* α-cristobalite SiO2(101) with 4.9 single silanols per nm², band of the bend of OH bonded to Hf and Si (mixed with the Si-O stretch of OH bonded to Si; one mode per cell) at the reacting site after the step O-Hf(OMe)3* → O-HfH(OMe)2* + H2C=O (earlier: Hf(OMe)4 monomer binds at O-H and loses OMe as MeOH), 1.6 nm² cell: PBEsol (remark: such values missed their lab check in r2SCAN+rVV10; another conformer than in r2SCAN+rVV10; the product may have lower forms) harmonic wavenumber 941 cm^-1